Simulation summary

ScPdSb(100)/NdOBr(001) by r²SCAN+rVV10 -> W_sep 0.355 J m-2, minimum atom–atom distance between film and substrate 2.76 Å, interfacial dipole 0.497 eV